Within r2SCAN, an interstitial O atom at the Σ11 (113)[1-10] symmetric tilt boundary of fluorite-structured CoSi2 (solute at its minimum-energy site, area per solute 0.94 nm²) is found to have a shortest O-Si distance from the solute of 1.69 Å, a shortest O-Co distance from the solute of 1.92 Å, a net Bader charge of the O solute of -1.64 e and an O solute Voronoi volume of 11.8 Å^3.